Crystal; System; Theory; Remark; Core-level Zn 2p3/2 binding-energy shift (relative to Zn bonded to 2 C in gaseous ZnEt2) [eV]; Initial-state part of the Zn 2p3/2 shift (relative to Zn bonded to 2 C in gaseous ZnEt2) [eV]; Final-state (screening) part of the Zn 2p3/2 shift (relative to Zn bonded to 2 C in gaseous ZnEt2) [eV]
bare a-InGaZnO4; Zn atom (bonded to 2 C, and to O and Zn of the surface) of intact adsorbed ZnEt2, surface coverage 0.86 nm⁻²; r2SCAN ΔSCF on r2SCAN+rVV10 geometries; "not checked against measurements; one small patch, and a learned potential made the glass; at best metastable, as a reacted form is lower"; -0.45; 0.75; -1.20